Simulation summary

the gas-phase reaction VEt4 → VHEt3 + C2H4 was studied in ωB97M-V//PBE0-D3(BJ) (remark: not checked against measurements), where its ΔH_298K for the reaction equals 130.1 kJ mol⁻¹, its reaction Gibbs free energy at 298 K and 1 bar equals 82 kJ mol⁻¹, its reaction Gibbs free energy at 500 K and 1 bar equals 47 kJ mol⁻¹ and its reaction Gibbs free energy at 700 K and 1 bar equals 13 kJ mol⁻¹.
Within r2SCAN ΔSCF, a Zn atom (neighbours O at 1.94, 1.96 and 2.08 Å; H at 1.58 Å; nearest metal Zn at 3.02 Å; 1.58 Å from the defect) at interstitial H (charge -1; as H on metal; nearest metals Zn at 1.6 Å, Zn at 1.7 Å, Zn at 3.0 Å, Ga at 3.1 Å and Zn at 3.2 Å) in amorphous InGaZnO4 (remark: not checked against measurements; a learned potential made the glass; usually not the lowest form at this charge; without the cell's charged background, about 0.2 eV higher per unit of positive charge) is found to have a XPS chemical shift ΔEb of the Zn 2p level relative to its mean in the defect-free film of -0.23 eV.
Within B2GP-PLYP-D3(BJ)//ωB97X-D3(BJ), the dissociation of an isolated SiF2(NH2) molecule into SiF(NH2) and F⁻ upon capture of a free electron (remark: not checked against measurements) is found to have a thermodynamic threshold (T = 0 K) of 1.19 eV.
A surface Si atom (bonded to 3 O, and to O of the adsorbate; 1.0 Å below the adsorbate-free surface's top heavy atom) beside adsorbed atomic O on surface of dried amorphous SiO2, with exposed Si atoms under strain and 1.4 free OH per square nanometre (coverage 0.69 per nm²) was studied in HSE06 ΔSCF on r2SCAN+rVV10 geometries (remark: its lab check passed, but had no case like this; one small patch, and a learned potential made the glass; the surface is metastable, as it has a lower form; a bond of the surface opens), where its silicon 2p3/2 ionisation energy referred to the adsorbate-free surface's vacuum level after calibration against a single measured line equals 109.09 eV and its Si 2p3/2 core-level shift with respect to the substrate line equals 0.24 eV.
Within HSE06-D3(BJ)//r2SCAN+rVV10 with a ωB97M-V cluster correction, the reaction Si-H* + RuO4 → Si-(RuO4·H)* on 4H-SiC(0001), with one H on each top Si atom (0.98 nm² cell) (remark: r2SCAN+rVV10 missed its lab check on barriers; on the hexagonally stacked one of this polytype's two terraces) is found to have a TS energy relative to separated reactants of 0.23 eV.
A Zn atom (neighbours O at 1.94, 2.02 and 2.02 Å; nearest metal Zn at 2.73 Å; 1.82 Å from the defect) at an O vacancy (charge +1; the missing O was bonded to 1 Ga and 2 Zn; nearest metals Zn at 1.7 Å, Zn at 1.8 Å, Ga at 2.5 Å, Zn at 2.7 Å and Zn at 2.8 Å) in amorphous Ga-Zn oxide (Ga:Zn = 1:5) was studied in LAK on r2SCAN geometries (remark: a learned potential made the glass; this form is never the stable one in HSE06), where its Ns↑ − Ns↓ in the atom's PAW sphere equals 0.045 electrons, its np↑ − np↓ within the atomic PAW sphere equals 0.052 electrons and its d contribution to the atomic spin moment inside the PAW sphere equals 0.013 electrons.
the gas-phase reaction SbCl2(NiPr2) → SbCl2 + NiPr2 was studied in CCSD(T)//PBE0-D3(BJ) (remark: not checked against measurements), where its bond dissociation enthalpy, ΔH_298 equals 239.2 kJ mol⁻¹.
Be-substituted rocksalt MgO (4 Be_Mg per 16-f.u. cell) (one quasi-random cell, (111) film clamped to the lattice of NbN, space group P1, pseudocubic axes a ≤ b ≤ c) was studied in DFT (LDA) (remark: the same calculation in r2SCAN+rVV10 missed its lab check; the rock-salt cell is probably only metastable; the rock-salt cell is far from its ideal form; for one orientation of the dopants; r2SCAN+rVV10 missed a lab check of how strain shifts anatase's soft mode), where its frequency of the a-polarised soft phonon equals 656 cm⁻¹, its soft-mode frequency ωs in the b direction equals 239 cm⁻¹, its ω_soft (E ∥ c) equals 128 cm⁻¹, its fraction of the a-axis ionic permittivity due to the soft mode equals 0.12, its relative weight of the soft mode in the phonon part of the permittivity (E ∥ b) equals 0.08 and its relative weight of the soft mode in the phonon part of the permittivity (E ∥ c) equals 0.39.